Calculated properties

| compound | space group | case | theory | lowest ω_opt(Γ) (< 0 if imaginary) [cm^-1] |
|---|---|---|---|---|
| dipalladium silicide | Fm-3m, cubic | - | hybrid DFT (HSE06) | 158.7 |
| GaB₃Sb₂As₂ | Cm, monoclinic | +2% uniaxial strain along [010] | DFT (PBEsol) | 20.29 |